Computed values

At the GGA-PBEsol level, Ba2PbTi3O9 (P-3m1) shows an effective mass of electrons of 0.60 m0.
At the GGA-PBEsol level, K5AuAs2 (P63/mmc) (under biaxial strain of -0.8% in the (10-10) plane) shows an effective mass of electrons of 0.24 m0.
At the PBE+D3(BJ) level, WMo3S4Se4 (Pm) (remark: doubtful) shows an effective mass of electrons of 0.65 m0.
At the LDA level, MgZnSi2O6 (Pmc21) (on the lattice of MgZnGe2O6) shows an effective mass of electrons of 0.28 m0.
At the WC level, half-Heusler TaFeSb (+1% biaxial (001) strain at constant perpendicular cell length) (remark: doubtful) shows an effective mass of electrons of 0.34 m0.
According to r²SCAN, Be2YN2Cl (P-6m2) has an effective mass of electrons of 1.11 m0.
According to r²SCAN, Sc2AsPO8 (I-4m2) has an effective mass of electrons of 0.89 m0.
According to GLLB-SC, SnSiO4 (P21/c) has an effective mass of electrons of 0.35 m0.
At the GFN1-xTB (tight binding) level, ZrTi3O8 (C222) (+1.6% biaxial strain in the (010) plane) (remark: doubtful) shows an effective mass of electrons of 1.31 m0.
According to PBE+D3(BJ), CsRbSnBr6 (F-43m) has an effective mass of electrons of 0.33 m0.
According to GGA-PBEsol, ScTaO4 (Cmc21) (remark: doubtful) has an effective mass of electrons of 2.01 m0.
According to GGA-PBE, HfGe4SiN8 (C2/m) (-0.75% axial strain in the [001] direction) has an effective mass of electrons of 0.22 m0.
At the GGA-PBEsol level, SnGe2SiO8 (C2/m) (under biaxial strain of +0.5% in the (001) plane) shows an effective mass of electrons of 0.25 m0.
At the GGA-PBE level, Li2YInO4 (I-4m2) shows an effective mass of electrons of 0.40 m0.
At the GGA-PBEsol level, ZrSiO4 (P21/c) shows an effective mass of electrons of 0.98 m0.
According to MS2, AuAlF4 (Cmmm) (at the lattice parameters of AgAlF4) has an effective mass of electrons of 0.67 m0.